Relaxed structures from a DFT study of a Si vacancy near the interface of Si3N4 on Si(001)

They can include metastable forms and reference structures, such as a clean host or a free molecule. Learned potentials proposed many of the starting structures, and made any amorphous part.

A periodic cell (H36N144Si325), relaxed in HSE06:
505
Lattice="11.5491 11.5491 0 -11.5491 11.5491 0 0.5542 0.4135 28.1478" pbc="T T T"
Si -4.996 8.947 0.036
Si 6.561 8.938 0.039
H -4.338 14.107 0.035
N 6.863 15.089 0.045
N -0.131 5.004 0.12
N -5.005 10.636 0.132
N 6.548 10.625 0.124
N -4.673 15.075 0.092
N -0.137 16.558 0.121
H 0.095 5.979 0.265
H 0.094 17.532 0.27
N -7.493 15.508 0.492
N 4.037 15.503 0.475
N -7.399 11.771 0.581
N 4.157 11.765 0.58
Si -1.843 12.003 0.809
Si 9.711 11.998 0.812
Si -1.619 4.545 0.989
Si -1.835 8.474 0.965
Si -1.623 16.101 0.996
Si -1.829 20.022 0.974
Si 2.499 3.468 1.164
Si -9.005 11.522 1.249
Si 2.548 11.521 1.241
Si 2.483 15.019 1.153
Si 5.638 15.361 1.223
Si -5.902 15.358 1.264
Si 2.834 7.724 1.361
Si -5.915 11.412 1.424
Si 5.648 11.406 1.415
Si 2.808 19.283 1.368
Si -6.347 7.847 1.565
Si 5.227 7.832 1.577
Si -1.578 2.356 2.235
Si -1.596 13.913 2.23
Si 2.137 5.664 2.363
Si -1.773 6.39 2.372
Si 2.121 17.223 2.376
Si -1.769 17.944 2.394
Si -5.674 5.823 2.521
Si -1.919 10.204 2.49
Si 9.642 10.203 2.503
Si -9.392 9.648 2.608
Si 2.171 9.642 2.591
Si -5.592 13.453 2.632
Si 5.993 13.464 2.572
Si -5.633 17.376 2.571
Si -9.282 13.354 2.723
Si 2.265 13.357 2.708
Si 5.732 9.679 2.95
Si -5.845 9.686 2.953
Si 0.189 6.06 3.705
Si -3.528 13.72 3.746
Si 8.033 13.72 3.727
Si 0.18 17.624 3.741
Si 0.208 2.138 3.818
Si -3.677 6.068 3.764
Si 0.101 9.886 3.774
Si 0.196 13.7 3.793
Si -3.63 17.652 3.85
Si 0.099 21.44 3.807
Si 3.974 5.766 3.912
Si 3.96 17.329 3.913
Si -3.73 9.861 3.961
Si 7.839 9.861 3.982
Si -7.45 13.432 4.137
Si 4.15 13.47 4.051
Si 3.849 9.733 4.23
Si -7.72 9.731 4.253
Si -3.632 4.099 5.102
Si 0.181 4.115 5.114
Si 0.178 7.93 5.148
Si -3.614 15.643 5.14
Si 0.18 15.66 5.119
Si -3.69 7.896 5.242
Si -3.676 11.825 5.244
Si 0.154 11.777 5.201
Si 7.878 11.838 5.235
Si 0.175 19.5 5.205
Si 0.16 0.217 5.256
Si 3.972 7.701 5.332
Si -7.509 15.465 5.325
Si 4.055 15.463 5.293
Si 7.943 7.963 5.357
Si 3.948 19.256 5.359
Si 3.999 11.671 5.499
Si -7.629 11.605 5.613
Si -1.739 4.119 6.494
Si 2.075 15.535 6.545
Si -1.715 15.651 6.534
Si 2.052 4.004 6.575
Si -5.607 7.833 6.605
Si 2.035 7.834 6.62
Si -1.735 7.887 6.555
Si 5.958 7.854 6.619
Si -1.752 11.753 6.611
Si 9.783 11.804 6.624
Si -5.53 15.582 6.574
Si 6.02 15.583 6.556
Si -5.564 11.723 6.707
Si 2.006 11.736 6.692
Si 6.003 11.748 6.689
Si 2.016 19.37 6.681
Si -1.627 19.587 6.752
Si -9.643 11.603 6.881
Si -1.778 2.239 7.89
Si -1.737 5.982 7.935
Si -1.744 13.73 7.926
Si 2.084 17.411 7.944
Si 1.999 2.118 8.004
Si -5.571 5.926 7.961
Si 2.059 5.914 7.964
Si -5.585 9.738 7.982
Si -1.745 9.79 7.957
Si 2.078 9.755 7.98
Si 6 9.776 7.978
Si -5.588 13.694 7.99
Si 2.033 13.682 7.988
Si 5.963 13.707 7.982
Si -5.567 17.487 7.968
Si -1.701 17.553 7.961
Si 9.976 10.076 8.226
Si 1.905 21.099 8.288
Si 0.07 2.152 9.327
Si 0.162 5.929 9.332
Si 4.018 5.949 9.285
Si -3.656 5.959 9.314
Si -7.531 9.718 9.339
Si -3.669 9.743 9.35
Si 4.038 9.773 9.311
Si -7.566 13.685 9.293
Si -3.652 13.711 9.319
Si 0.133 13.703 9.35
Si 3.998 13.698 9.297
Si 7.888 13.726 9.317
Si -3.641 17.521 9.313
Si 0.213 17.47 9.327
Si 4.026 17.489 9.288
Si 0.172 9.744 9.357
Si 7.908 9.803 9.37
Si 11.452 11.539 10.255
Si 0.426 19.484 10.502
Si -7.579 11.702 10.576
Si -3.686 11.741 10.601
Si 0.148 11.726 10.627
Si 3.99 11.731 10.597
Si 7.818 11.777 10.63
Si -3.679 4.082 10.719
Si 0.145 4.056 10.735
Si 3.992 4.057 10.674
Si -3.651 7.823 10.746
Si 0.196 7.812 10.746
Si 4.044 7.84 10.696
Si -3.667 15.631 10.709
Si 0.18 15.61 10.748
Si 4.002 15.608 10.685
Si -3.622 19.404 10.722
Si 4.081 19.358 10.729
Si -9.629 11.626 11.73
Si 9.77 11.666 11.9
Si -5.639 11.766 11.912
Si 5.897 11.788 11.944
Si -1.594 19.423 11.936
Si -1.774 11.68 11.964
Si 2.081 11.744 11.958
Si -5.637 15.634 12.032
Si -1.761 4.08 12.089
Si 2.093 4.05 12.073
Si -5.584 7.814 12.122
Si -1.731 7.785 12.11
Si 2.141 7.815 12.116
Si 5.96 7.835 12.087
Si -1.745 15.633 12.076
Si 2.118 15.614 12.099
Si 5.912 15.637 12.051
Si 2.167 19.345 12.1
Si 2.069 2.004 13.219
Si 9.814 13.599 13.225
Si 2.074 9.842 13.327
Si 9.811 9.765 13.297
Si -5.575 9.87 13.273
Si 5.979 9.87 13.272
Si -1.751 13.62 13.261
Si -5.681 13.671 13.296
Si 5.871 13.685 13.328
Si 2.049 21.392 13.258
Si -1.755 9.764 13.351
Si 2.143 13.64 13.355
Si 5.898 5.917 13.543
Si -1.685 17.534 13.497
Si -1.743 5.92 13.595
Si 2.143 5.905 13.586
Si 2.153 17.461 13.596
Si 5.895 17.455 13.576
Si -7.53 10.029 14.527
Si -3.707 13.575 14.518
Si 7.864 13.554 14.504
Si 0.172 2.008 14.561
Si 7.882 9.731 14.646
Si 4.048 10.012 14.567
Si 0.171 13.574 14.588
Si -3.689 9.743 14.674
Si 0.157 9.776 14.71
Si -7.583 13.697 14.708
Si 0.158 21.324 14.677
Si 4.018 13.742 14.799
Si -3.726 5.837 14.93
Si -3.692 17.423 14.86
Si 0.219 5.916 14.979
Si 0.219 17.478 14.961
Si 4.032 5.912 15.09
Si 4.029 17.471 15.113
Si -7.453 8.229 15.943
Si -3.696 11.728 15.914
Si 7.862 11.711 15.903
Si 4.11 8.207 15.963
Si 0.096 11.726 16.012
Si 11.646 11.716 15.994
Si 0.177 3.774 16.075
Si -3.78 7.869 16.143
Si 7.781 7.869 16.124
Si -7.546 11.824 16.097
Si 4.018 11.822 16.122
Si -3.667 15.31 16.051
Si 0.172 15.344 16.086
Si 7.876 15.27 16.068
Si 0.285 7.973 16.24
Si 0.284 19.531 16.221
Si -7.57 15.325 16.514
Si 3.997 15.354 16.576
H -1.927 9.807 17.119
H 9.622 9.808 17.119
Si -1.742 3.137 17.272
Si -1.809 8.317 17.303
Si -1.86 12.232 17.274
Si 9.696 12.218 17.265
Si -1.748 14.704 17.271
Si -1.804 19.866 17.295
Si -5.66 8.538 17.436
Si 5.905 8.518 17.443
Si 2.351 8.677 17.388
Si -5.525 11.71 17.365
Si 6.039 11.693 17.375
Si -9.561 11.783 17.38
Si 1.994 11.786 17.392
Si 2.345 20.228 17.38
Si -5.376 14.768 17.62
Si 6.177 14.752 17.64
Si 1.812 3.302 17.717
Si 1.813 14.859 17.726
N -5.481 10.139 18.147
N 6.091 10.12 18.151
N -9.441 10.245 18.241
N 2.111 10.244 18.247
N -5.271 13.106 18.439
N 1.629 1.636 18.461
N 2.771 7.432 18.539
N 6.29 13.089 18.45
N 1.631 13.19 18.468
N 2.765 18.981 18.532
N -5.914 7.384 18.712
N 5.649 7.372 18.724
H -5.18 6.688 18.783
H 6.378 6.67 18.801
N -1.733 3.981 18.862
N 1.343 4.514 18.931
H 0.041 7.193 18.88
H -4.75 10.098 18.864
H 6.826 10.079 18.866
N -1.74 15.541 18.863
N -4.898 15.878 18.929
N 6.659 15.873 18.934
N 1.34 16.07 18.937
H 0.038 18.745 18.88
N 4.021 5.094 19.423
Si 4.177 6.829 19.4
N -0.405 9.883 19.429
Si -1.606 11.149 19.388
Si 9.945 11.146 19.384
N 4.022 16.646 19.426
Si 4.171 18.381 19.395
N -0.405 21.429 19.428
Si 1.36 7.333 19.53
Si 1.358 18.884 19.529
Si -1.715 8.712 19.613
Si -1.715 20.259 19.61
Si -3.312 4.059 19.663
Si -3.319 15.614 19.661
Si -0.21 4.236 19.751
Si 1.256 10.147 19.783
Si -0.214 15.79 19.753
Si 1.256 21.697 19.778
Si 0.797 1.362 20.033
Si 0.796 12.913 20.037
N -2.78 10.074 20.119
N 8.77 10.072 20.116
N -0.862 12.413 20.208
N 10.688 12.412 20.203
Si -5.131 13.245 20.204
Si 6.425 13.24 20.212
Si -6.176 15.848 20.177
Si 5.378 15.849 20.178
Si 2.476 4.891 20.254
Si 2.476 16.444 20.256
H -1.48 13.191 20.405
H 10.068 13.19 20.4
N 1.642 8.729 20.542
N 1.645 20.281 20.538
N -3.722 14.175 20.605
N 7.834 14.17 20.61
N 0.518 2.918 20.652
N -6.441 14.254 20.695
N 5.115 14.254 20.697
N 0.512 14.469 20.651
N 1.746 6.329 20.807
N -9.939 11.534 20.793
N 1.609 11.534 20.796
N 1.746 17.882 20.807
H -7.539 10.244 20.884
H 4.011 10.242 20.887
N -2.238 7.762 20.986
H -5.405 8.677 21.041
H 6.149 8.683 21.035
N -2.239 19.31 20.986
N -3.143 5.045 21.076
N -3.148 16.597 21.076
N 4.156 7.165 21.176
N 4.157 18.718 21.172
N -0.591 5.055 21.261
N -0.595 16.607 21.264
Si 2.58 7.716 21.525
N -5.546 12.121 21.501
N 6.004 12.12 21.507
Si 2.581 19.27 21.523
H -5.018 5.786 21.593
Si -3.181 9.221 21.597
Si 8.37 9.221 21.597
H -5.019 17.331 21.592
Si -1.943 6.147 21.681
N -4.908 9.237 21.73
N 6.643 9.237 21.73
N -5.763 16.65 21.651
N 5.788 16.653 21.651
Si -1.946 17.697 21.683
N 3.098 4.376 21.805
N 3.099 15.926 21.804
N -7.545 10.406 21.89
N 4.005 10.406 21.893
Si -0.289 3.478 22.038
Si -0.294 15.029 22.037
Si -3.237 15.138 21.984
Si 8.318 15.136 21.986
Si 4.291 5.698 22.204
Si -8.886 11.479 22.224
Si 2.664 11.48 22.225
Si -6.653 13.346 22.155
Si 4.896 13.347 22.156
Si 4.291 17.25 22.201
Si -5.833 10.584 22.291
Si 5.717 10.583 22.294
N -1.754 2.763 22.372
N -8.368 13.128 22.359
N 3.181 13.129 22.357
N -1.758 14.314 22.37
H 0.055 8.735 22.478
H 0.051 20.289 22.48
Si 2.515 3.11 22.831
H -0.524 11.571 22.812
H 11.026 11.576 22.815
Si 2.512 14.66 22.829
N -0.236 19.503 23.049
N -0.234 7.952 23.051
N 2.416 8.078 23.112
N 2.415 19.63 23.109
N 0.832 3.048 23.215
N -2.567 9.542 23.228
N 8.982 9.542 23.229
N 0.829 14.598 23.213
N -2.262 6.418 23.414
N -2.262 17.965 23.418
N -3.539 15.356 23.696
N 8.015 15.357 23.698
Si -1.725 8.084 23.825
N -9.453 10.847 23.797
N 2.097 10.848 23.797
N -0.656 11.532 23.82
N 10.895 11.532 23.823
N -6.102 13.577 23.818
N 5.447 13.577 23.819
Si -1.726 19.631 23.827
N 4.23 5.938 23.913
Si 1.115 7.427 23.939
N -3.319 12.493 23.869
N 8.233 12.494 23.872
Si -2.431 13.961 23.897
Si 9.122 13.961 23.899
N 4.229 17.49 23.909
Si 1.113 18.977 23.935
N -5.485 10.821 24.004
N 6.068 10.82 24.006
N 1.375 5.788 24.113
N 1.373 17.337 24.103
H 4.431 7.929 24.248
Si -2.315 11.08 24.187
Si 9.235 11.078 24.188
H 4.429 19.479 24.248
Si 2.668 9.258 24.306
Si 2.667 20.806 24.305
N 3.089 3.521 24.375
Si -4.954 12.428 24.45
N 3.087 15.071 24.372
Si -3.149 5.322 24.478
Si 6.597 12.428 24.451
H 0.615 16.825 24.543
Si -3.153 16.869 24.481
H 0.618 5.276 24.553
N -7.251 8.834 24.691
N 4.3 8.833 24.691
Si 2.84 16.746 24.747
Si 0.455 2.752 24.842
Si 2.843 5.194 24.754
Si 0.805 11.55 24.774
Si 0.449 14.304 24.839
Si 0.806 23.096 24.776
N -4.501 6.286 24.896
N -4.502 17.836 24.895
Si 5.497 5.633 25.023
Si 5.496 17.185 25.019
N -1.253 2.528 25.064
N -1.258 14.074 25.063
Si -7.077 14.335 25.073
Si 4.469 14.336 25.071
N 1.405 8.448 25.318
Si -5.988 9.772 25.287
Si 5.564 9.77 25.289
N 1.405 19.994 25.317
N 1.304 1.489 25.54
N -1.449 8.404 25.55
N 1.301 13.042 25.536
N -1.447 19.951 25.551
N -6.311 15.681 25.798
N 5.231 15.686 25.792
N 0.412 4.082 25.917
N -2.743 10.833 25.861
N 8.809 10.83 25.861
N 0.4 15.639 25.909
N -2.426 4.887 26.015
N -2.444 16.423 26.023
N 0.347 10.725 26.147
N 0.349 22.27 26.15
N -4.971 12.549 26.194
N 6.581 12.551 26.194
Si -1.232 3.726 26.254
N -4.566 8.834 26.287
N 6.987 8.831 26.29
Si 0.113 9.05 26.254
N -7.617 13.27 26.318
N 3.932 13.272 26.319
Si -1.24 15.271 26.255
Si 0.115 20.595 26.256
Si -4.777 7.067 26.447
Si 6.775 7.065 26.449
Si -2.73 9.223 26.356
Si 8.824 9.22 26.36
N 2.827 5.327 26.497
N -6.789 10.57 26.532
N 4.759 10.572 26.528
N 2.816 16.883 26.489
N 5.198 6.511 26.569
N 5.195 18.063 26.565
Si 2.314 13.266 26.945
H -7.514 10.033 26.985
H 4.038 10.034 26.985
Si -3.55 11.932 27.041
Si 8.002 11.928 27.041
Si -6.506 12.173 27.009
Si 5.044 12.174 27.007
Si -9.232 13.262 26.95
Si 4.454 5.055 27.083
Si 4.441 16.609 27.072
Si 1.433 4.564 27.175
Si 1.422 16.12 27.168
H -1.297 3.238 27.633
H -1.292 14.792 27.638
Si -2.961 5.084 27.684
N -3.758 6.582 27.698
Si -2.966 16.624 27.697
N -3.761 18.124 27.702
Si 0.446 11.082 27.826
Si 0.447 22.627 27.829
N -2.519 12.867 27.913
N 9.032 12.862 27.918
N 2.071 14.731 27.944
N 2.085 3.178 27.956
N 0.046 9.26 28.021
N -9.515 11.885 28.008
N 2.035 11.887 28.002
N 0.049 20.806 28.024
H -3.166 7.316 28.074
H 3.011 8.317 28.078
N -2.713 8.999 28.065
N 8.844 8.991 28.068
H 7.749 14.534 28.138
H -3.165 18.855 28.077
H 2.977 19.879 28.088
